## orthorhombic Sc2 Si1 Te1 (Cmcm, #63), (010) surface plane
r2SCAN results
surface energy per unit area: 0.1 J m⁻²

## tetragonal Nb3 Sc1 Se4 Si4 (P4mm, #99)
r2SCAN+rVV10 results
bulk modulus B: 64 GPa

## tetragonal CrNbO₄ (chromium niobate) (I4₁md, #109)
r2SCAN results
magnetic moment: 0.0 μB/atom

## cubic La4 Rh1 Te3 (Pm3̄m, #221)
r2SCAN+rVV10 results
E_form: -1.4 eV/atom

## orthorhombic Al1 Nb3 Sb3 Si2 (Pmmn, #59)
r2SCAN results
magnetic moment: 0.0 μB/atom

## orthorhombic Hf1 La2 Se1 Te4 (Pnma, #62)
r2SCAN+rVV10 results
E_form: -1.7 eV/atom

## Mg3Te4 (R-3m)
r2SCAN+rVV10 results
magnetic moment: 0.0 μB/atom

## Cd2GeTe4 (I-4)
r2SCAN+rVV10 results
magnetic moment: 0.0 μB/atom

## hexagonal Ga1 N1 Ti2 (P6₃/mmc, #194)
r2SCAN results
E_form: -1.3 eV/atom

## tetragonal Bi4 Pb3 Rh3 (I4/mcm, #140), (001) surface plane
r2SCAN+rVV10 results
surface energy per unit area: 0.4 J m⁻²

## rhombohedral B2 Ba1 Hf1 O6 (R3̄, #148)
r2SCAN+rVV10 results
E_form: -3.3 eV/atom

## monoclinic Bi1 Cu1 Mo6 O24 Sc2 (P2₁, #4)
HSE06 results
calculated bandgap: 2.3 eV